Simulation summary

| Formula | Symmetry | Theory | Result |
|---|---|---|---|
| Sc(OH)Br2·5H2O | P-1, #2 | r²SCAN+rVV10 | second-order elastic constant C11 23.8 GPa; second-order elastic constant C12 15.2 GPa; second-order elastic constant C13 23.2 GPa; second-order elastic constant C22 44.1 GPa; second-order elastic constant C23 24.8 GPa; second-order elastic constant C33 46.9 GPa |
| PtIr2Ti3 | Cmmm, #65 | r2SCAN meta-GGA | ρλ product along the least favorable axis 10.0 ×10⁻¹⁶ Ω m² |